HSE predicts that P on Si's site next to a vacancy of O in alpha-quartz SiO2 (space group P3221) (net spin 1 μB at charge +2 and 0 μB at charge +1, in a metastable form at charge +1) (remark: from an extrapolated curve; such barriers missed their lab check, and real ones can be far lower) has a ΔE_b for electron capture, q = +2 (classical, from potential energy curves along the configuration coordinate) of 2.26 eV.
r2SCAN+rVV10//rev-vdW-DF2 gives the reaction cyclo[C(CH2CH3)CHCH(O)CHCHCH]* → PhEt* + O* on Mo(111) (PhEt: ethylbenzene) (remark: not checked against measurements) a reaction energy for separately adsorbed reactants and products of -1.14 eV.
ωB97M-V/SMD//B3LYP-D4 gives rupture of the Sn–O linkage of Sn(OH)₃-OSn(OH)₃ (a molecular model of SnO₂) in water on attack by HO₂⁻ (whose O–O linkage stays intact) (3 additional explicit waters, etchant concentration 1 mol/L, via initial coordination of the entering group to the metal) (remark: this method missed its lab check; the metal has fewer neighbors than in many solids, so may react far more easily than its film; the metal may hold too few waters; ωB97M-V's barriers on metals are below measured ones; forms with a further bridge, which can be much lower, were left out) a ΔG‡(25 °C, largest rise from reactants or any earlier minimum) of 38.1 kJ mol⁻¹ and a common logarithm of the transition-state theory (TST) rate per bond per second in 1 molar etchant at 25 °C of 6.1.
ωB97M-V/SMD//B3LYP-D4 predicts that the aqueous cleavage of the Si-Si bond of SiH2(OH)-SiH2CH3 (a cluster model of carbon-doped silicon) by HF2⁻ (3 additional explicit water molecules, 1 M etchant, associative mechanism) (remark: this method missed its lab check) has a ΔG‡(25 °C, largest rise from reactants or any earlier minimum) of 89.5 kJ mol⁻¹, a common logarithm of the transition-state theory (TST) rate per bond per second in 1 molar etchant at 25 °C of -2.9 and a log_10 of the per-bond second-order Eyring rate constant (M⁻¹ s⁻¹) at 25 °C in the dilute limit of -2.9.